First-principles data

[r2SCAN+rVV10, from the optical spectrum] Sb3TeZn4 [I-42m, no. 121]: ħω_p (Drude) = 3.86 eV
[r2SCAN, from the optical spectrum] AlGa2Sc [P4/mmm, no. 123]: ħω_p (Drude) = 6.44 eV
[r2SCAN, from the optical spectrum] N7Zr6 [R-3, no. 148]: ħω_p (Drude) = 4.55 eV
[r2SCAN, from the optical spectrum] Al4B2Cr2Si [Cmmm, no. 65]: ħω_p (Drude) = 5.43 eV